Q: What does r2SCAN+U give for CuMnAsO₆ [P3̄1c]?
A: The field gradient Vzz (Cu) is 1.36 ×10²¹ V/m², the field gradient's asymmetry (Cu) is 0.00, the quadrupole coupling size (Cu) is 7.26 MHz, the highest NQR line (Cu) is 3.63 MHz, the field gradient Vzz (Mn) is 0.24 ×10²¹ V/m² and the field gradient's asymmetry (Mn) is 0.00.

Task: estimate the r2SCAN result for LaTiSn [P4/nmm].
Answer: field gradient Vzz (La) -1.60 ×10²¹ V/m², field gradient's asymmetry (La) 0.00, quadrupole coupling size (La) 7.97 MHz, highest NQR line (La) 1.71 MHz, field gradient Vzz (Ti) 0.99 ×10²¹ V/m² and field gradient's asymmetry (Ti) 0.29

Q: What does r2SCAN give for MgZrPd₂Ag₂In₂ [P4̄m2]?
A: The field gradient Vzz (Mg) is 0.12 ×10²¹ V/m², the field gradient's asymmetry (Mg) is 0.00, the quadrupole coupling size (Mg) is 0.587 MHz, the highest NQR line (Mg) is 0.176 MHz, the field gradient Vzz (Zr) is -2.17 ×10²¹ V/m² and the field gradient's asymmetry (Zr) is 0.00.

Q: What does r2SCAN give for Sc₁₁Rh₄Ga₉ [Cmmm]?
A: The field gradient Vzz (Rh) is 14.8 ×10²¹ V/m² and the field gradient's asymmetry (Rh) is 0.65.

Q: What does r2SCAN+rVV10 give for Rb₂LiGaAs₂ [Ibam]?
A: The field gradient Vzz (As) is -13.0 ×10²¹ V/m², the field gradient's asymmetry (As) is 0.14, the quadrupole coupling size (As) is 97.8 MHz and the highest NQR line (As) is 49.0 MHz.

Q: What does r2SCAN give for FrLaNb2O7 [P4/mmm]?
A: The field gradient Vzz (Fr) is 2.76 ×10²¹ V/m², the field gradient's asymmetry (Fr) is 0.00, the field gradient Vzz (La) is 3.47 ×10²¹ V/m², the field gradient's asymmetry (La) is 0.00, the quadrupole coupling size (La) is 17.3 MHz and the highest NQR line (La) is 3.71 MHz.

Task: estimate the r2SCAN+rVV10 result for LiAl5Se8 [P-42m].
Answer: field gradient Vzz (Li) -0.077 ×10²¹ V/m², field gradient's asymmetry (Li) 0.00, quadrupole coupling size (Li) 0.074 MHz and highest NQR line (Li) 0.037 MHz

Task: estimate the r2SCAN result for Ba₂BiScTi₂O₉ [Cmmm].
Answer: field gradient Vzz (Ti) 2.54 ×10²¹ V/m², field gradient's asymmetry (Ti) 0.34, quadrupole coupling size (Ti) 15.1 MHz and highest NQR line (Ti) 3.21 MHz

Task: estimate the r2SCAN result for Fe₄NiPd₃ [C2/m].
Answer: field gradient Vzz (Ni) -4.83 ×10²¹ V/m², field gradient's asymmetry (Ni) 0.25, quadrupole coupling size (Ni) 18.9 MHz and highest NQR line (Ni) 9.55 MHz

Task: estimate the r2SCAN result for In₉Ga₂Sn [P4/mmm].
Answer: field gradient Vzz (Ga) 1.12 ×10²¹ V/m², field gradient's asymmetry (Ga) 0.10, quadrupole coupling size (Ga) 4.62 MHz, highest NQR line (Ga) 2.31 MHz, field gradient Vzz (Sn) 5.82 ×10²¹ V/m² and field gradient's asymmetry (Sn) 0.02

Q: What does r2SCAN+rVV10 give for MgInBr₃ [Pnma]?
A: The field gradient Vzz (Mg) is 0.29 ×10²¹ V/m², the field gradient's asymmetry (Mg) is 0.87, the quadrupole coupling size (Mg) is 1.41 MHz, the highest NQR line (Mg) is 0.381 MHz, the field gradient Vzz (In) is -2.86 ×10²¹ V/m² and the field gradient's asymmetry (In) is 0.42.

Task: estimate the r2SCAN+rVV10 result for C₁₃H₉N₃O₄Se [P1̄].
Answer: field gradient Vzz (Se) 44.6 ×10²¹ V/m² and field gradient's asymmetry (Se) 0.51